Q: What does HSE12 give for Au$_2$Cu$_4$Sn$_3$Bi$_3$ (space group P3m1, trigonal)?
A: The DOS near E$_F$ (about ±0.4 eV) is 0.357 states/eV per atom.